ordered Cd0.25Hg0.25Zn0.5Se (P1, #1), V(Hg)^×, 32-atom simulation cell / rMS-RPBEl (remark: doubtful) / net spin magnetization integrated over the cell 0.496 μB / maximum atom-resolved spin moment 0.088 μB
In5GaPAs5 (Cm, #8) / HSE06 hybrid DFT (remark: doubtful: it includes the strain energy of another functional's geometry) / mixing enthalpy with respect to Cm Ga6PAs5 and Cm In6PAs5 8.377 meV/atom
ScRh2Si2 (I4/mmm, #139), (100) face, d_slab = 3.9 Å / r2SCAN+rVV10 / electronic DOS in a window of about ±0.2 eV centered on the Fermi energy 0.685 states/eV per atom
TiMo3 (Immm, #71) / r2SCAN meta-GGA / unit cell dimension a 3.159 Å / unit-cell edge length b 4.414 Å / unit cell dimension c 8.957 Å / crystallographic density Dx 8.927 g/cm³ / mean NN distance 2.697 Å / shortest nearest-neighbor distance 2.691 Å